DFT results

We ran optB88-vdW on double perovskite Ba2YSbO6 (Fm-3m) and found that its formation energy from the elements is -3.02 eV/atom.
We ran DFT-r2SCAN on Cd2 Cs1 Mg2 P3 (P4mm) and found that its formation energy from the elements is -0.55 eV/atom.
When Cu2 Ta1 Ti3 V2 (Pmm2) is calculated with DFT-PBEsol, the formation energy from the elements is -0.01 eV/atom.
When In1 Sn2 (I4/mmm) is calculated with r2SCAN+SOC, the formation energy from the elements is 0.15 eV/atom.
When La2 Rb1 Se4 Tl1 (P-6m2) is calculated with PET-MAD-S 1.6 (machine-learned potential), the formation energy from the elements is -1.89 eV/atom.
When SrTa2O6 (P4/mmm) is calculated with DFT-r2SCAN, the formation energy from the elements is -3.27 eV/atom.
We ran DFT-PBEsol on CdSb2PbO6 (R3) and found that its formation energy from the elements is -1.10 eV/atom.
As measured, SrCO3 (Pnma) has a formation enthalpy of -1220.1 kJ/mol (298 K). When SrCO3 (strontium carbonate) (R3m) is calculated with DFT (LDA) (remark: doubtful: it includes the strain energy of another functional's geometry), the formation energy from the elements is -2.56 eV/atom.
We ran WC on Ba2 Bi2 Cd1 (Cmc2_1) and found that its formation energy from the elements is -0.83 eV/atom.
We ran optB88-vdW on Mo1 N2 Sc3 Sn2 (P3m1) (remark: doubtful: it includes the strain energy of another functional's geometry) and found that its formation energy from the elements is -1.22 eV/atom.
We ran DFT-PBEsol on Br3 Cl1 Cs4 (Pm-3m) and found that its formation energy from the elements is -1.93 eV/atom.
We ran TPSS on chalcopyrite CdSiSb2 and found that its formation energy from the elements is 0.10 eV/atom.
When Mn3 Nb2 Ti1 (P4/mmm) is calculated with DFT-r2SCAN, the formation energy from the elements is -0.04 eV/atom.
We ran RPA@PBEsol on Mn1 Ru1 W2 (Fm-3m) (remark: doubtful: it includes the strain energy of another functional's geometry) and found that its formation energy from the elements is 0.29 eV/atom.
We ran DFT-r2SCAN on In4 N3 Sb1 (Pm-3m) and found that its formation energy from the elements is 0.81 eV/atom.
When Al6 Ba1 Rh1 (P4/mmm) is calculated with rSCAN, the formation energy from the elements is -0.46 eV/atom.
When Mo2 Nb1 Si8 W1 (P4/mmm) is calculated with r2SCAN+SOC, the formation energy from the elements is -0.41 eV/atom.
We ran N12 on Cs2 I6 Li1 Y1 (Fm-3m) and found that its formation energy from the elements is -1.38 eV/atom.
When N2 Ti3 Zr1 (Amm2) is calculated with r2SCAN+D3(BJ), the formation energy from the elements is -1.45 eV/atom.
When Zr4Fe2Pt2Bi3Sb (C2) is calculated with DFT-PBEsol, the formation energy from the elements is -0.62 eV/atom.
We ran rVV10 on AuAlSeS (Pma2) and found that its formation energy from the elements is -0.66 eV/atom.
When Al2 N5 Sc2 Y1 (R3m) is calculated with DFT-HSE06, the formation energy from the elements is -1.57 eV/atom.
When Al1 As1 Bi4 Ga4 (R3m) is calculated with DFT-HSE06 (remark: doubtful: it includes the strain energy of another functional's geometry), the formation energy from the elements is -0.08 eV/atom.
We ran r2SCAN+SOC on MgPtPdAl (F-43m) and found that its formation energy from the elements is -0.91 eV/atom.
We ran PET-OMAD-S (machine-learned potential) on Cu1 Hg2 S4 Sb1 (I-42m) and found that its formation energy from the elements is -0.15 eV/atom.
We ran DFT-r2SCAN on As1 Pt5 Y1 (P4/mmm) and found that its formation energy from the elements is -0.78 eV/atom.
We ran DFT-PBEsol on Al4 S1 Sb4 Zn1 (R3m) and found that its formation energy from the elements is -0.22 eV/atom.
When Ba1 Ca1 Sb2 Zn1 (Cmc2_1) is calculated with SCAN (remark: doubtful: it includes the strain energy of another functional's geometry), the formation energy from the elements is -0.96 eV/atom.
When Al4 Ga1 In1 P2 Sb4 (Cm) is calculated with DFT (LDA) (remark: doubtful: it includes the strain energy of another functional's geometry), the formation energy from the elements is -0.22 eV/atom.
We ran PET-OMat-S (machine-learned potential) on B1 K1 Na2 P2 (I4/mmm) and found that its formation energy from the elements is -0.37 eV/atom.
We ran DFT-HSE06 on P1 Pd5 Sc1 (P4/mmm) and found that its formation energy from the elements is -0.97 eV/atom.
We ran DFT-r2SCAN on La2 Ni1 Zn1 (Fm-3m) and found that its formation energy from the elements is -0.21 eV/atom.